Computed values

Task: estimate the MACE-MPA-0 (machine-learned potential) result for a neutral Pt vacancy (V_{Pt}) (site 2 of 4) in tetragonal Zr2Pt9Sn (P4/mmm) (24 atoms per supercell, pure elements as reference).
Answer: formation energy 2.01 eV